Computed values

NiSi2 growth by thermal ALD from nickel N,N'-dimethylacetamidinate, Ni(Me-amd)2, and then SiH4 on silicon-terminated NiSi2(111) (doses: 10 Pa for 2 s then 100 Pa for 10 s, with 5 s purges, Me-amd: N,N'-dimethylacetamidinate) was studied in a mean-field microkinetic model on r²SCAN+rVV10//rev-vdW-DF2 (worse than guessing on published processes) (remark: this model missed its lab check; growth from the precursor alone may be false; the precursor already loosens a ligand as it lands; the model has no sink for the precursor's carbon, so any that stays limits growth; saturation is unsure, as dense layers rebuild the surface; self-limited growth, off the film's composition, with solid C favoured; the amount may depend on the film's assumed reach), where its net Ni growth per cycle at 300 °C equals 4.0 atoms/nm² and its net Si growth per cycle at 300 °C equals 3.4 atoms/nm².